Calculations on triclinic Tl2Ba3Fe3O12 [P1, no. 1] with r2SCAN+U yield a crystal density of 7.12 g cm⁻³ and a decomposition energy ΔE_d (compound minus competing phases) of 76 meV per atom.
Calculations on hexagonal GdScB4 [P6/mmm, no. 191] with r2SCAN meta-GGA yield a crystal density of 6.06 g cm⁻³, a cohesive energy of the solid of 6.17 eV/atom and a DOS at E_F of 0.31 per eV per atom.
With r2SCAN+U, we obtain for Cs3NiO2(O2) [P-1] a crystal density of 4.81 g cm⁻³ and a decomposition energy ΔE_d (compound minus competing phases) of 34 meV per atom.
With r2SCAN+rVV10, we obtain for orthorhombic CsRb2NaBr4 [Pmm2, no. 25] a crystal density of 3.48 g cm⁻³, a decomposition energy ΔE_d (compound minus competing phases) of 50 meV per atom and a cohesive energy of the solid of 3.09 eV/atom.
With r2SCAN+rVV10, we obtain for Rb2BeHfO4 [I-4] a crystal density of 5.46 g cm⁻³, a decomposition energy ΔE_d (compound minus competing phases) of 106 meV per atom and a cohesive energy of the solid of 5.66 eV/atom.
With r2SCAN meta-GGA, we obtain for tetragonal MnNi2Pd [P4/mmm, no. 123] a crystal density of 9.28 g cm⁻³, a cohesive energy of the solid of 4.37 eV/atom and a DOS at E_F of 0.479 per eV per atom.
Calculations on Cs3YSb2 [Ibam] with r2SCAN meta-GGA yield a crystal density of 3.95 g cm⁻³, a decomposition energy ΔE_d (compound minus competing phases) of -16 meV per atom and a cohesive energy of the solid of 2.71 eV/atom.
With r2SCAN meta-GGA, we obtain for rock-salt palladium hydride a crystal density of 10.34 g cm⁻³, a cohesive energy of the solid of 3.28 eV/atom and a DOS at E_F of 0.224 per eV per atom. Experimentally, it has a cohesive energy of 3.29 eV per atom.